First-principles data

PBE+D3(BJ) run on TaMoSe4 (space group Cm), +2% biaxial strain in the (100) plane finished: longest distance from Se to its first shell of neighbours = 2.593 Å, strain normal to the (100) plane = -0.858 %
PBE+D3(BJ) run on zirconium tin selenide (ZrSnSe4) (space group No. 10), +3% biaxial strain in the (100) plane finished: longest distance from Se to its first shell of neighbours = 2.828 Å, strain normal to the (100) plane = -2.769 %
r²SCAN run on ordered InSe0.5S0.5 (space group No. 31), -1.6% biaxial strain in the (001) plane finished: longest distance from Se to its first shell of neighbours = 2.665 Å, strain normal to the (001) plane = 0.551 %
PBE+D3(BJ) run on Mo4S5Se3 (space group Pm), +0.8% biaxial strain in the (001) plane finished: longest distance from Se to its first shell of neighbours = 2.537 Å, strain normal to the (001) plane = -0.300 %
r2SCAN+D3(BJ) run on Zr2TiSSe5 (space group Cm), at 2 GPa finished: longest distance from Se to its first shell of neighbours = 2.678 Å, change in volume = -5.042 %
PBEsol run on CdSeO3 (space group No. 62), +2.4% biaxial strain in the (010) plane finished: longest distance from Se to its first shell of neighbours = 1.740 Å, strain normal to the (010) plane = -2.788 %
r2SCAN+D3(BJ) run on molybdenum vanadium selenide (Mo3VSe8) (space group No. 25) finished: longest distance from Se to its first shell of neighbours = 2.528 Å
r²SCAN run on indium selenide (In6Se7) (space group No. 11), -1% uniaxial strain along [100] finished: longest distance from Se to its first shell of neighbours = 3.156 Å, mean transverse strain = 0.312 %